DFT results

HSE06-D3(BJ)//r2SCAN+rVV10 gives the reaction O-H* + NiCp2 → O-Ni(C5H5)* + CpH (first ligand exchange) on α-cristobalite SiO2(101) terminated by 4.9 non-geminal single silanol groups per nm² (1.63 nm² slab cell) (remark: r2SCAN+rVV10 missed its lab check on barriers) an activation barrier (from the adsorbed state) of 1.00 eV, a transition-state energy (relative to the separated reactants) of 0.29 eV, a reverse barrier (from the adsorbed products) of 0.54 eV and an overall barrier (largest rise from any state to a later one, desorption included) of 1.13 eV.
LAK on r2SCAN geometries gives an O atom (bonded to 1 In, 1 Ga and 2 Zn; 3.64 Å from the defect) at an O vacancy holding two H (charge +2; as one H on metal and a hydroxyl; the missing O was bonded to 1 In, 1 Ga and 2 Zn; nearest metals Ga at 1.8 Å, Zn at 2.1 Å, In at 2.3 Å, Zn at 2.5 Å and Zn at 3.3 Å) in InGaZnO4 (amorphous, quench rate = 270 K/ps) (remark: such values missed their lab check; a learned potential made the glass) a quadrupole coupling C_Q of ¹⁷O of 3.61 MHz.
r2SCAN predicts that Ca on Hf's site next to Si on Hf's site in monoclinic HfO2 (P21/c) (charge -2, C1 symmetry, local vibrational mode: the 2nd highest of 2) (remark: its lab check passed, but had no case like this; the structure may be metastable in r2SCAN) has an isotope shift of the harmonic wavenumber (³⁰Si in place of ²⁸Si at the defect's Si) of -6.2 cm-1.
r2SCAN predicts that a periodically ordered alloy containing 1 Sn_Al per 8 Al lattice sites in AlN (P63mc) (wurtzite phase, neutral Al7SnN8 cell with P3m1 symmetry, sheared on the (10-10) plane in the [-12-10] direction, all other stresses relaxed to zero) (remark: run without spin, though a magnetic state lies lower at the highest stress) has a volume change (at 17.5% shear strain) of -1.2 %, a volume change (at 21% shear strain) of -1.7 %, a volume change (at 24.5% shear strain) of -2.3 %, a volume change (at 26.2% shear strain) of -2.8 % and a volume change (at 28% shear strain) of -3.3 %.
optB88-vdW//rev-vdW-DF2 gives H adatom on Mo(110) precovered with 1.8 CH2CHCHCH2 per nm² (simulation cell of 1.12 nm² in the surface plane) (remark: the same calculation in rev-vdW-DF2 missed its lab check on clean surfaces) a formation energy (against H2(g)) of -0.76 eV and a change in adsorption energy from the clean surface (positive if weaker) of -0.08 eV.
r2SCAN ΔSCF on r2SCAN+rVV10 geometries predicts that a C atom (bonded to O and 2 C, and to Ru of the surface; one of 2 alike) of intact adsorbed hexafluoroacetylacetone (enol) on pristine RuAl (110) facet (coverage 1.00 × 10¹⁴ cm⁻²) (remark: not checked against measurements) has a core-level C 1s binding-energy shift (relative to C bonded to O and 2 C in gaseous Hhfac, 1.31, 1.36 and 1.52 Å from its heavy neighbours, after adding the adsorbate-free surface's work function) of -3.82 eV, an initial-state part of the C 1s shift (relative to C bonded to O and 2 C in gaseous Hhfac, 1.31, 1.36 and 1.52 Å from its heavy neighbours, after adding the adsorbate-free surface's work function) of -1.06 eV and a final-state (screening) part of the C 1s shift (relative to C bonded to O and 2 C in gaseous Hhfac, 1.31, 1.36 and 1.52 Å from its heavy neighbours, after adding the adsorbate-free surface's work function) of -2.76 eV.
transition-state theory on r2SCAN+rVV10 (no better than guessing on published processes) gives the initial uptake of bis(cyclopentadienyl)ruthenium after the inhibitor trimethoxy(propyl)silane (100 Pa; a full layer wherever it stays) on bare Ru(0001) versus amorphous SiO2 with 4.1 OH per nm² (precursor at 10 Pa) (remark: this method missed its lab check on sticking probabilities; first steps on ideal surfaces, not a film's selectivity; one patch of a glass that a learned potential made; the slab has a lower form; this approach missed its lab check on selectivity; uptake on Ru(0001) may be too high) a log10 of the uptake rate on Ru(0001) over that on SiO2 (150 °C) of 12.4, a log10 of the uptake rate on Ru(0001) over that on SiO2 (250 °C) of 9.1 and a log10 of the uptake rate on Ru(0001) over that on SiO2 (350 °C) of 6.9.
r2SCAN on r2SCAN+rVV10 geometries gives a C atom (in C12H10Mo; bonded to H and 2 C, and to 2 Ru of the surface) of reacted Mo(C6H6)2 (split into C12H10Mo (on Ru) and 2 × H (on Ru)) on uncovered (0001) face of ruthenium (coverage 0.99 × 10¹⁴ cm⁻²) (remark: other products may be lower) a Bader charge of C (ground state) of -0.26 e, a Bader charge of C (with the core hole, counting its charge) of -1.17 e and an adsorbate's gain of Bader electrons with the core hole (which overstates the charge transfer) of 0.93.